{"formula": "orthorhombic Ca3Mg5C16", "sg": "Fmmm, #69", "xc": "DFT-LDA", "remark": "doubtful: it includes the strain energy of another functional's geometry", "formation energy referenced to the P42/mnm phases of MgC2 and CaC2 [meV atom⁻¹]": 12.84}
{"formula": "orthorhombic Ca7MgC16", "sg": "Fmmm, #69", "xc": "PET-OMAD-S (machine-learned potential)", "remark": "doubtful: the cell and its end members may not have kept one structure", "formation energy referenced to the P42/mnm phases of MgC2 and CaC2 [meV atom⁻¹]": 5.823}